DFT results

Compound  Functional  Initial-state Sb-O bond length for the ligand that is lost [angstrom]  Total WMBO to the leaving ligand  Relaxed bond stiffness (inverse compliance) of the bond being cleaved [N/m]  sum of Bader atomic charges over the leaving ligand in the reactant [e]  Electronic dissociation energy to frozen fragments [kJ mol⁻¹]
the gas-phase reaction SbCl2(OEt) → SbCl2 + OEt  PBE0-D3(BJ)  1.923  0.82  346  -0.59  314